Calculated properties

| crystal | space group | system | functional | average volume per atom [Å³ per atom] |
|---|---|---|---|---|
| CuIn₂LaSi | No. 44 | - | HISS | 21.9 |
| Pb5SnTe6 | C2/m | +0.75% biaxial strain in the (100) plane | N12 | 34.0 |
| Li₂Rb₂SeTe | No. 99 | - | PBEsol+D3(BJ) | 26.7 |
| AlBIn₄Ir₄ | No. 12 | - | DFT-r2SCAN | 16.8 |
| AlPtTa | No. 216 | - | DFT-r2SCAN | 18.3 |
| Bi₂GeSTl₄ | No. 121 | - | DFT (LDA) | 33.8 |
| Pd₃Ta₂Zn₆Zr | No. 44 | - | HISS | 15.4 |
| InMg₂N | No. 166 | - | OFR2 | 16.6 |
| Pt4Pd6LiAu | I4/mmm | - | BEEF-vdW | 15.8 |
| MgS₅Zn₄ | No. 160 | - | PBEsol+D4 | 19.5 |
| MgZn3Se4 | P-43m | - | DFT (LDA) | 22.4 |
| AsK₂Li₄Sb | No. 25 | - | DFT-r2SCAN | 25.3 |
| IrNb₆Sn | No. 200 | - | DFT-HSE06 | 17.6 |
| Mg₅SSe₂Te₂ | No. 8 | - | PET-MAD-S 1.6 (machine-learned potential) | 28.2 |
| potassium hydrosulfide | No. 87 | - | DFT-r2SCAN | 20.5 |
| Ag₂AuPd₉ | No. 164 | - | DFT-PBEsol | 15.0 |